rev-vdW-DF2 run on SiH2CH3 at Ni-terminated Ni2Si(100) (δ phase, b < a < c axis convention) precovered by 5.7 CO per nm², lateral cell area: 1.05 nm² (remark: the layer rearranges into a higher form than its reference, and a lower one may exist) finished: nearest surface Ni distance from adsorbate Si = 2.30 Å, nearest surface Ni distance from adsorbate H = 1.61 Å, maximum C-H bond length within the adsorbate = 1.10 Å, d(C–Si) in the adsorbate = 1.87 Å, maximum Si-H bond length within the adsorbate = 1.69 Å